Computed values

r2SCAN + T-matrix and Boltzmann transport predicts that gold in an interstitial position in beta-Si3N4 (charge +1, no free-carrier scattering, 1e20 defects/cm³, averaged over directions) (remark: this method missed its lab check on dopants that give free carriers; the defect's scattering is probably a little low; this method makes the pure crystal's conductivity far too high) has a phonon thermal conductivity at 300 K including only the defect's force-constant perturbation and not its mass of 164 W/m·K.

r2SCAN + T-matrix and Boltzmann transport gives arsenic at the oxygen position in ZnInGaO4 (R3m) (ordered model, (1 Ga + 3 Zn)-coordinated O site, neutral, 1 unpaired electron, 1e20 defects/cm³, averaged over directions) (remark: this method missed its lab check; leaves out scattering by the defect's spin or reorientation; the real, disordered material conducts heat much less well) a lattice thermal conductivity (T = 300 K, boundary mean free path Λ_b = 20 nm) of 4.38 W/m·K, a lattice thermal conductivity (T = 300 K, boundary mean free path Λ_b = 100 nm) of 6.45 W/m·K and a lattice thermal conductivity (T = 300 K, boundary mean free path Λ_b = 1000 nm) of 9.32 W/m·K.

PBEsol (partly with r2SCAN force constants) + T-matrix and Boltzmann transport gives iron at the gallium position in monoclinic Ga2O3 (octahedral Ga site, charge +1, 2 unpaired electrons, no free-carrier scattering, 1e20 defects/cm³, averaged over directions) (remark: the same calculation in r2SCAN missed its lab check on dopants that give free carriers; the defect's scattering is probably a little low; leaves out scattering by the defect's spin or reorientation; the change in the bonds probably reaches beyond the atoms calculated; sensitive to a small gap between the defect's levels) a lattice thermal conductivity (T = 300 K, boundary mean free path Λ_b = 20 nm) of 5.49 W/m·K, a lattice thermal conductivity (T = 300 K, boundary mean free path Λ_b = 100 nm) of 8.89 W/m·K and a lattice thermal conductivity (T = 300 K, boundary mean free path Λ_b = 1000 nm) of 13.4 W/m·K.

r2SCAN + T-matrix and Boltzmann transport predicts that carbon at the nitrogen position in 2H-AlN (charge +5, C relaxed off the site, like an interstitial beside a vacancy, no free-carrier scattering, averaged over directions) (remark: this method missed its lab check on dopants that give free carriers; the defect's scattering is probably a little low; rough, as it's largely extrapolated to long waves) has a k_L (300 K, defect conc. 1e21 cm⁻³) of 29.6 W/m·K.

HSE06 (partly with r2SCAN force constants) + T-matrix and Boltzmann transport predicts that interstitial Co in diamond cubic Si (Fd-3m) (charge +1, 2 unpaired electrons, no free-carrier scattering, 1e20 defects/cm³) (remark: the same calculation in r2SCAN missed its lab check on dopants that give free carriers; leaves out scattering by the defect's spin or reorientation) has a phonon thermal conductivity at 300 K including only the defect's force-constant perturbation and not its mass of 149 W/m·K.

r2SCAN + T-matrix and Boltzmann transport gives rhodium at the zinc position in wurtzite ZnO (neutral, 3 unpaired electrons, 1e20 defects/cm³, averaged over directions) (remark: this method missed its lab check; leaves out scattering by the defect's spin or reorientation) a lattice thermal conductivity κ_L at 300 K in the mass-only approximation for defect scattering of 43.6 W/m·K and a phonon thermal conductivity at 300 K with defect-induced force-constant changes but no mass difference of 34.2 W/m·K.

PBEsol (partly with r2SCAN force constants) + T-matrix and Boltzmann transport gives nitrogen in an interstitial position in zinc-blende Ge0.5Si0.5 (ordered model, charge +1, no free-carrier scattering, 1e20 defects/cm³) (remark: the same calculation in r2SCAN missed its lab check on dopants that give free carriers; rough, as its electronic state depends on the k-points; the real, disordered material conducts heat much less well; rough, as an atom is too loosely held to be harmonic; the force constants are rough) a lattice thermal conductivity (T = 300 K, boundary mean free path Λ_b = 20 nm) of 7.05 W/m·K, a lattice thermal conductivity (T = 300 K, boundary mean free path Λ_b = 100 nm) of 13.7 W/m·K and a lattice thermal conductivity (T = 300 K, boundary mean free path Λ_b = 1000 nm) of 21.4 W/m·K.

HSE06 (partly with r2SCAN force constants) + T-matrix and Boltzmann transport gives chromium at the carbon position in 4H-SiC (4H polytype, quasi-cubic (k) C site, neutral, 2 unpaired electrons, Cr relaxed off the site, like an interstitial beside a vacancy, 1e20 defects/cm³) (remark: the same calculation in r2SCAN missed its lab check; leaves out scattering by the defect's spin or reorientation; from a small supercell, whose images affect the defect strongly) a lattice thermal conductivity perpendicular to the c axis at 300 K of 169 W/m·K and a phonon thermal conductivity parallel to the c-axis at T = 300 K of 151 W/m·K.